First-principles data

## Fe<sub>4</sub>RuTa<sub>5</sub> (No. 123)
r2SCAN results
ε″ (interband, 3 eV): 20
ε″ (interband, 5 eV): 14